Simulation summary

Q: What does r²SCAN + spin-orbit coupling give for holes in Sr2MgBi2 (Cmc21) (remark: The undoped crystal's own electrons and holes change the coefficient by 10 μV/K or more up to 10¹⁸ per cm³ at 600 K and up to 10¹⁹ at 900 K, and the second set's often at heavier doping and lower temperature too. Those values hang on the gap, and on giving electrons and holes the same relaxation time. r2SCAN usually makes a gap too narrow. HSE06 gives these bands a gap of 0.47 eV)?
A: The Seebeck coefficient at 900 K (doping 1e+18 per cm³) is 25 μV/K.